DFT results

At the r2SCAN meta-GGA level, MgZnTeSe in R3m, No. 160 shows a dimensionless Fröhlich hole–LO-phonon coupling strength of 0.84 and a Fröhlich α for electrons of 0.42.
At the r2SCAN meta-GGA level, Mg2SeS in R-3m, No. 166 shows a dimensionless Fröhlich hole–LO-phonon coupling strength of 2.1 and a Fröhlich α for electrons of 1.3.
At the r2SCAN meta-GGA level, andalusite (Al2SiO5) shows a dimensionless Fröhlich hole–LO-phonon coupling strength of 5.5 and a Fröhlich α for electrons of 1.9.
According to r2SCAN meta-GGA, CaSc2O4 in Pnma, No. 62 has a dimensionless Fröhlich hole–LO-phonon coupling strength of 3.9 and a Fröhlich α for electrons of 2.6.
At the r2SCAN meta-GGA level, SrZnAsO in P-3m1, No. 164 shows a dimensionless Fröhlich hole–LO-phonon coupling strength of 0.94 and a Fröhlich α for electrons of 0.53.
According to r2SCAN meta-GGA, Ba2MgB2S6 in C2/m, No. 12 has a dimensionless Fröhlich hole–LO-phonon coupling strength of 3.4 and a Fröhlich α for electrons of 2.6.
At the r2SCAN meta-GGA level, forsterite (Mg2SiO4) shows a dimensionless Fröhlich hole–LO-phonon coupling strength of 4.4 and a Fröhlich α for electrons of 1.9.
At the r2SCAN meta-GGA level, half-Heusler TiRhSb shows a dimensionless Fröhlich hole–LO-phonon coupling strength of 0.38 and a Fröhlich α for electrons of 0.31.